First-principles data

Co2GaGe (#225), ε_[111] = +2.25%, uniaxial
functional: WC
density of states within about 0.2 eV of the Fermi energy: 0.399 states/eV per atom
⟨vF⟩: 4.684 10⁵ m/s
spin polarization around the Fermi energy: 31.74 %
largest atomic spin magnetic moment: 0.608 μ_B
magnetocrystalline anisotropy energy E_MCA (positive favors an easy axis): -0.006 meV atom⁻¹
magneto-crystalline anisotropy energy (MAE) per volume (positive values favour an easy axis): -0.080 MJ/m³

B19 MoRh (Pmma), -1.2% uniaxial strain along [100]
functional: DFT (PBEsol)
density of states within about 0.2 eV of the Fermi energy: 0.795 states/eV per atom
⟨vF⟩: 4.993 10⁵ m/s
elastic strain energy: 3.183 meV atom⁻¹
uniaxial stress (tension positive): -5.850 GPa

Ni2In5 (#12)
functional: DFT (PBEsol)
density of states within about 0.2 eV of the Fermi energy: 0.501 states/eV per atom

ZrRhAl5 (#123)
functional: r2SCAN meta-GGA
density of states within about 0.2 eV of the Fermi energy: 0.294 states/eV per atom
Voigt–Reuss–Hill shear modulus: 80.30 GPa
modulus of elasticity (Hill average): 198.0 GPa
c11: 243.6 GPa
c12: 46.04 GPa
c13: 70.30 GPa

Ge4Si3C (#160), biaxially strained by -3% in the (11-20) plane
functional: GFN1-xTB (tight binding)
density of states within about 0.2 eV of the Fermi energy: 0.116 states/eV per atom
elastic strain energy: 15.95 meV atom⁻¹
mean biaxial stress (tension positive): -4.464 GPa

Au3TaTe4 (#111)
functional: rSCAN
density of states within about 0.2 eV of the Fermi energy: 0.079 states/eV per atom

AlCo2 (#227)
functional: HSE06 hybrid DFT
density of states within about 0.2 eV of the Fermi energy: 0.217 states/eV per atom
spin polarization around the Fermi energy: 37.67 %
largest atomic spin magnetic moment: 1.852 μ_B

Zr4WC4 (#87)
functional: r2SCAN meta-GGA
density of states within about 0.2 eV of the Fermi energy: 0.388 states/eV per atom
Voigt–Reuss–Hill shear modulus: 144.9 GPa
modulus of elasticity (Hill average): 353.7 GPa
c11: 442.1 GPa
c12: 105.0 GPa
c13: 100.5 GPa

TiVO4 (I-4m2)
functional: r2SCAN meta-GGA
density of states within about 0.2 eV of the Fermi energy: 0.527 states/eV per atom
spin polarization around the Fermi energy: 99.97 %
largest atomic spin magnetic moment: 1.047 μ_B

PdPt2AsTe (#11)
functional: DFT (PBEsol)
density of states within about 0.2 eV of the Fermi energy: 0.481 states/eV per atom

InCoS2 (#166)
functional: HSE06 hybrid DFT
density of states within about 0.2 eV of the Fermi energy: 0.220 states/eV per atom
⟨vF⟩: 5.168 10⁵ m/s

Pt3Ni2 (#2), spin polarization neglected
functional: vdW-DF2
density of states within about 0.2 eV of the Fermi energy: 2.124 states/eV per atom

MgIn (#12)
functional: TPSS
density of states within about 0.2 eV of the Fermi energy: 0.426 states/eV per atom

Zr3VO (#63), spin polarization neglected
functional: DFT (PBEsol)
density of states within about 0.2 eV of the Fermi energy: 1.288 states/eV per atom
total energy referenced to the ferromagnetically initialised calculation: 30.08 meV per V atom

Ca4Ag3Ge (#166), under 4.5 GPa pressure
functional: WC
density of states within about 0.2 eV of the Fermi energy: 0.412 states/eV per atom

EuCo4Sb3 (#123)
functional: PBEsol+SOC
density of states within about 0.2 eV of the Fermi energy: 1.097 states/eV per atom
largest atomic spin magnetic moment: 6.489 μ_B
magnitude of the largest atomic orbital magnetic moment: 0.317 μ_B